Calculated properties

At the r2SCAN with HSE06 band edges level, the Bᵢ defect in sinoite (Si₂ON₂) (remark: a lower state may be missing) shows a ZPL for capture of a valence-band hole (initial charge state -1) of 3.39 eV, a relaxation energy for hole capture in charge state -1 of 0.82 eV, an average phonon energy ⟨ħω⟩ for hole trapping at a defect of charge -1 of 94 meV, a classical barrier ΔEb for non-radiative hole capture in the -1 charge state of 2.02 eV and a photoluminescence linewidth at 300 K for recombination of a valence-band hole with the defect in charge state -1 of 0.67 eV. According to rev-vdW-DF2, nitrogen atom replacing selenium in a free-standing InSe monolayer (remark: a lower bound, as the guest's own compounds aren't counted; not checked against measurements) has a neutral defect formation energy (In-rich, N from N₂ gas) of 1.86 eV and a neutral defect formation energy (Se-rich, N from N₂ gas) of 2.75 eV. According to rev-vdW-DF2, CH₃NC(CH₃)NCH₂ on Ru(0001) has a ΔE_ZPE,ads of 0.05 eV, a net adsorbate charge (Bader partitioning of the electron density) of -0.54 e, a ΔWF on adsorption, 1.02 nm² per adsorbate of -1.32 eV and a maximum harmonic vibrational wavenumber of the adsorbate of 3063 cm-1. At the r2SCAN+rVV10 level, single gallium adatom on suspended monolayer HfSe₂ (1T polytype) without defects (activated state for permeation through the membrane) (remark: the spin state depends on the k-mesh) shows a Ga magnetic moment (Hirshfeld) of 0.00 μ_B and a total spin moment M_tot of 1 μ_B. According to ωB97X-D3(BJ), gaseous TaCl5(CO)⁻ (doublet, anion of: carbonylpentachlorotantalum) has a maximum Hirshfeld atomic spin population for Cl of 0.08 and a Hirshfeld spin density on the CO ligand of 0.19. At the r²SCAN level, an O atom (bonded to 1 In, 1 Ga and 1 Zn; 3.82 Å from the defect) at interstitial H (charge -1; as H on metal; nearest metals Ga at 1.6 Å, Ga at 2.1 Å, Zn at 3.3 Å, In at 3.3 Å and Ga at 3.3 Å) in InGaZnO₄ in the amorphous state (remark: such values missed their lab check; a learned potential made the glass; usually not the lowest form at this charge) shows a C_Q (e²qQ/h) of ¹⁷O of 3.56 MHz and an asymmetry parameter η of the electric field gradient tensor of 0.81. According to DD-PBE0 on HSE06 geometries, the Al_Si–Cuᵢ pair in alpha-quartz SiO₂ in No. 154 (charge -1, spin 1/2, about C2 symmetry, nucleus: O with 2 Si at 1.60 to 1.72 Å, 2.54 Å from the atom with the most spin, mean of 2 alike) (remark: this charge is never the stable one) has a Fermi contact hyperfine coupling a_iso of ¹⁷O of -131 MHz, an anisotropic part b of the ¹⁷O hyperfine interaction (A∥ = a_iso + 2b) of -24.5 MHz, a ¹⁷O quadrupolar coupling constant CQ of -4.65 MHz and a Voronoi atomic spin population ρ of 0.153 electrons. At the r2SCAN+rVV10//rev-vdW-DF2 level, the reaction Rh(CH2CHCH2)* + H* → Rh* + CH3CHCH2* on Si-terminated MnP-type RhSi(011) (axes b < a < c) (remark: this method puts whole depositions too far uphill) shows a reaction energy relative to isolated adsorbed species, without coadsorbate interactions of 0.92 eV. At the ωB97M-V//r2SCAN+rVV10 with a CCSD(T) cluster correction level, the reaction SiH4(g) + H* → SiH3* + H2(g) (exchange with a surface group; the molecule's Si atom gives one of its own H atoms to the leaving group, and takes the surface's) at a surface Si atom that is rebonded to a step on H/Si(001)-(2×1) with rebonded SB-type steps (in-plane supercell area 4.73 nm²) (remark: not checked against measurements) shows a precursor-state adsorption energy before reaction (negative = bound) of -0.26 eV, a reaction energy ΔE, separated reactants → separated products of -0.13 eV, a reaction energy from separated reactants to adsorbed products, before desorption of -0.20 eV and an energy required to desorb the gaseous product of 0.07 eV. According to harmonic transition-state theory on optB88-vdW//rev-vdW-DF2, the reaction SiFN(CH3)2* → N(CH3)2* + SiF* on Ni/Si-terminated NiSi(111) (remark: the same calculation in rev-vdW-DF2 missed its lab check on barriers; the surface itself rearranges) has a log10(k1/s⁻¹), forward step, T = 200 °C of 7.7, a log10(k1/s⁻¹), forward step, T = 300 °C of 8.7 and a log10(k1/s⁻¹), forward step, T = 400 °C of 9.4. According to LC-ωPBE-D3(BJ)/SMD//B3LYP-D4, the aqueous cleavage of the B-O bond of B(OH)2-OSi(OH)3 (a cluster model of borosilicate glass) by NH2OH (by its O) (3 additional explicit water molecules, 1 M etchant, associative mechanism) (remark: this method missed its lab check; the change with temperature is unreliable) has a base-10 logarithm of the per-bond Eyring rate in s⁻¹ at 80 °C and an etchant concentration of 1 mol L⁻¹ of 3.4. At the r2SCAN+rVV10 level, (Ca, Zr)-codoped w-AlN with Ca on 16.7% and Zr on 16.7% of cation sites ((0001) thin film under +2% biaxial strain, one quasirandom Al₃₂Ca₈Zr₈N₄₈ supercell) shows a mean atomic charge of Al from Bader analysis of 2.48 e, a mean atomic charge of Ca from Bader analysis of 1.44 e, a mean atomic charge of Zr from Bader analysis of 2.28 e and a mean atomic charge of N from Bader analysis of -2.27 e. At the r2SCAN+rVV10 level, a free-standing (101) film of 8 cation layers cut from polar orthorhombic (Pca21) HfO2 (polar axis c, 1×2 cell, with 3 × (OH⁻ added on the positive face and H⁺ added on the negative face) per 73 Å² cell) (remark: the same calculation in HSE06 missed its lab check; sensitive to the arrangement of H; the k-mesh can miss a band edge) shows a bulk-referenced ionization potential of the positively polarized surface of 6.62 eV and an IE from the bulk valence band edge (P⁻ face) of 5.79 eV. At the HSE06 on r2SCAN geometries level, a Zn atom (bonded to 4 O; 3.29 Å from the defect) at interstitial H (charge -1; as a hydroxyl; nearest metals Zn at 2.2 Å, In at 2.4 Å, In at 2.6 Å, In at 2.7 Å and Ga at 3.0 Å) in amorphous In-Ga-Zn-O (In:Ga:Zn = 3:1:2) (remark: such values missed their lab check; a learned potential made the glass; metals trap two of the electrons, and in HSE06 such forms are almost never as stable as charge +1) shows a ⁶⁷Zn C_Q of 38.4 MHz. At the TASK on r2SCAN geometries level, InGaZnO4 (R3m) with Hf on 25% of the Ga sites (3.1×10²¹ cm⁻³) (crystal with Ga and Zn in separate layers, periodic array of neutral dopants, at the undoped r2SCAN lattice, no spin-orbit coupling) (remark: the same calculation in HSE06 missed its lab check) shows a theoretical change in Eg on adding as many electrons to the undoped host in jellium of -0.074 eV, a blue shift of the absorption edge of the undoped host at the same electron concentration in jellium of 1.866 eV, a conductivity effective mass of the undoped host with an equal electron concentration in jellium of 0.649 mₑ and an unscreened ħω_p (undoped host, same electron count, jellium background) of 2.55 eV. According to r2SCAN-D4//PBE0-D3(BJ), the gas-phase reaction GeF3Cl → GeF2Cl + F has a bond-breaking enthalpy at 298 K of 500.9 kJ mol⁻¹. According to r2SCAN+rVV10, bis(ethylcyclopentadienyl)ruthenium adsorbed on a full inhibitor layer of pivalic acid (bound by tBuCOOH + NH2* → C5H9O2* + NH3; 3.4 per nm²), less one molecule per cell, on amorphous Si3N4 with 4.3 NH2 and 4.3 NH per nm² (1.16 nm² cell) (remark: not checked against measurements; one patch of a glass that a learned potential made; the slab has a lower form) has an adsorption energy for molecular (undissociated) adsorption, negative if favourable of -0.84 eV. At the r2SCAN-D4//ωB97X-D3(BJ) level, the gas-phase electron-impact dissociative ionization IrO₂Br₂ + e⁻ → Br⁺ + IrO₂Br + 2e⁻ (remark: not checked against measurements) shows a thermochemical threshold at 0 K of 13.10 eV. According to RPBE//r2SCAN+rVV10, the reaction Zn* + en(g) → Zn(en)* (en = ethylenediamine) at a top Zn atom (originally bonded to 4 Cl) on exposed (100) plane of delta-phase ZnCl₂ (1.82 nm² slab cell) (remark: not checked against measurements) has a reaction energy of the ligand's uptake of -0.40 eV. At the GGA-PBEsol level, lithium palladium antimonide (Li₂PdSb) in No. 216 (r2SCAN-relaxed structure) shows an areal ballistic conductance for transport normal to the (001) plane of 0.631 ×10¹⁵ S/m², an areal ballistic conductance for transport normal to the (110) plane of 0.635 ×10¹⁵ S/m² and an areal ballistic conductance for transport normal to the (111) plane of 0.660 ×10¹⁵ S/m². According to B2GP-PLYP-D3(BJ)//ωB97X-D3(BJ), the gas-phase dissociation Ir(PMe3) → Ir + PMe3 (remark: not checked against measurements; includes a large, rough spin-orbit shift) has a 0 K bond dissociation energy of 3.02 eV. According to rev-vdW-DF2, transfer of the cyclo-CCHCHCHCH ligand from the Mo adatom of Mo(cyclo-CCHCHCHCH)* to the Mo(110) surface (remark: the saddle has no imaginary mode on a rigid slab) has a length of the breaking Mo-C bond in the transition state of 3.01 Å, a total net Bader charge of the adsorbed species in the TS geometry of -0.97 e and a ΔE_ZPE‡ for the forward reaction of 0.05 eV. According to r2SCAN+rVV10, wurtzite GaN with Zn on 12.5% of the cation sites and compensating vacancies on 4.17% of the N sites (stress-free, one quasi-random Ga42Zn6N46 cell) (remark: not checked against measurements) has a kt² of 1.9 %. According to LAK on r2SCAN geometries, a Zn atom (bonded to 5 O; 3.70 Å from the defect) at an O vacancy holding one H (charge -1; as H on metal; the missing O was bonded to 1 In and 3 Zn; nearest metals Zn at 1.5 Å, Zn at 1.7 Å, Zn at 1.8 Å, Zn at 2.6 Å and Zn at 2.9 Å) in amorphous In-Zn-O with In:Zn = 1:3 (remark: such values missed their lab check; a learned potential made the glass; metals trap two of the electrons, and in HSE06 such forms are almost never as stable as charge +1) has a ⁶⁷Zn C_Q of 18.4 MHz.